Task: estimate the r2SCAN meta-GGA result for an O atom (bonded to 2 In and 2 Zn; 3.76 Å from the defect) at interstitial H (charge +1; as a hydroxyl; nearest metals Ga at 2.3 Å, Ga at 2.5 Å, Zn at 2.7 Å, Ga at 3.3 Å and In at 3.3 Å) in amorphous In-Ga-Zn oxide (In:Ga:Zn = 2:1:2) (remark: not checked against measurements; a learned potential made the glass; includes a lasting rearrangement of the glass; without the cell's charged background, about 0.2 eV higher per unit of positive charge; with the core hole its sign may differ).
Answer: initial-state O 1s binding-energy shift (relative to its element's mean in the defect-free film) 0.15 eV and initial-state O 1s binding-energy shift (relative to the same atom without the defect) 0.11 eV

Q: What does r2SCAN meta-GGA give for an O atom (bonded to 2 In, 1 Ga and 1 Zn; 2.95 Å from the defect) at an O vacancy holding one H (charge +1; as H on metal; the missing O was bonded to 2 In and 2 Zn; nearest metals Zn at 1.8 Å, Zn at 1.9 Å, In at 2.0 Å, In at 2.6 Å and In at 3.7 Å) in a-In–Ga–Zn–O with cation ratio In:Ga:Zn = 4:2:3 (remark: not checked against measurements; a learned potential made the glass; without the cell's charged background, about 0.2 eV higher per unit of positive charge; with the core hole its sign may differ)?
A: The initial-state O 1s binding-energy shift (relative to its element's mean in the defect-free film) is 0.27 eV and the initial-state O 1s binding-energy shift (relative to the same atom without the defect) is 0.19 eV.

Task: estimate the r2SCAN meta-GGA result for an O atom (bonded to 1 In, 1 Ga and 2 Zn; 3.32 Å from the defect) at an O vacancy (charge 0; the missing O was bonded to 1 In and 3 Zn; nearest metals Zn at 1.7 Å, Zn at 1.9 Å, In at 2.0 Å, Zn at 2.5 Å and Ga at 3.5 Å) in amorphous InGaZnO4 (remark: not checked against measurements; a learned potential made the glass; it may ionize in a larger cell; with the core hole its sign may differ).
Answer: initial-state O 1s binding-energy shift (relative to its element's mean in the defect-free film) 0.34 eV and initial-state O 1s binding-energy shift (relative to the same atom without the defect) -0.20 eV

Q: What does r2SCAN meta-GGA give for an O atom (bonded to 2 In and 1 Ga; 2.37 Å from the defect) at an O vacancy holding one H (charge +1; as H on metal; the missing O was bonded to 4 In; nearest metals In at 2.2 Å, In at 2.3 Å, In at 2.4 Å, In at 2.5 Å and In at 3.7 Å) in a-In-Ga-O (cation ratio In:Ga = 1:1) (remark: not checked against measurements; a learned potential made the glass; without the cell's charged background, about 0.2 eV higher per unit of positive charge; with the core hole its sign may differ)?
A: The initial-state O 1s binding-energy shift (relative to its element's mean in the defect-free film) is -0.28 eV and the initial-state O 1s binding-energy shift (relative to the same atom without the defect) is 0.10 eV.

Task: estimate the r2SCAN meta-GGA result for an O atom (bonded to 3 In and 1 Zn; 3.75 Å from the defect) at an O vacancy (charge +2; the missing O was bonded to 2 In, 1 Ga and 1 Zn; nearest metals Zn at 2.2 Å, Ga at 2.4 Å, In at 2.4 Å, In at 2.6 Å and Zn at 3.5 Å) in a-In–Ga–Zn–O with cation ratio In:Ga:Zn = 2:1:1 (remark: not checked against measurements; a learned potential made the glass; without the cell's charged background, about 0.2 eV higher per unit of positive charge; with the core hole its sign may differ).
Answer: initial-state O 1s binding-energy shift (relative to its element's mean in the defect-free film) 0.66 eV and initial-state O 1s binding-energy shift (relative to the same atom without the defect) 0.16 eV

Q: What does r2SCAN meta-GGA give for an O atom (bonded to 1 In and 2 Ga; 3.06 Å from the defect) at an O vacancy holding two H (charge +2; as one H on metal and a hydroxyl; the missing O was bonded to 2 In, 1 Ga and 1 Zn; nearest metals Ga at 1.9 Å, Zn at 2.4 Å, In at 2.7 Å, In at 3.0 Å and In at 3.7 Å) in a-In–Ga–Zn–O with cation ratio In:Ga:Zn = 3:2:1 (remark: not checked against measurements; a learned potential made the glass; without the cell's charged background, about 0.2 eV higher per unit of positive charge; with the core hole its sign may differ)?
A: The initial-state O 1s binding-energy shift (relative to its element's mean in the defect-free film) is 0.34 eV and the initial-state O 1s binding-energy shift (relative to the same atom without the defect) is 0.28 eV.

Task: estimate the r2SCAN meta-GGA result for an O atom (bonded to 2 Ga and 1 Zn; to 1 Ga and 2 Zn without the defect; 2.17 Å from the defect) at an O vacancy holding two H (charge 0; as two H on metals; the missing O was bonded to 2 Ga and 1 Zn; nearest metals Zn at 1.9 Å, Ga at 1.9 Å, Ga at 2.1 Å, Ga at 3.0 Å and Ga at 3.1 Å) in a-In–Ga–Zn–O with cation ratio In:Ga:Zn = 1:1:4 (remark: not checked against measurements; a learned potential made the glass; includes a lasting rearrangement of the glass; with the core hole its sign may differ).
Answer: initial-state O 1s binding-energy shift (relative to its element's mean in the defect-free film) -0.01 eV and initial-state O 1s binding-energy shift (relative to the same atom without the defect) 0.33 eV

Q: What does r2SCAN meta-GGA give for an O atom (bonded to 3 Ga; 2.87 Å from the defect) at an O vacancy holding two H (charge 0; as two H on metals; the missing O was bonded to 2 In and 1 Ga; nearest metals Ga at 1.8 Å, In at 2.1 Å, In at 2.4 Å, Ga at 3.4 Å and Zn at 3.5 Å) in a-In–Ga–Zn–O with cation ratio In:Ga:Zn = 3:1:2 (remark: not checked against measurements; a learned potential made the glass; with the core hole its sign may differ)?
A: The initial-state O 1s binding-energy shift (relative to its element's mean in the defect-free film) is 0.85 eV and the initial-state O 1s binding-energy shift (relative to the same atom without the defect) is 0.04 eV.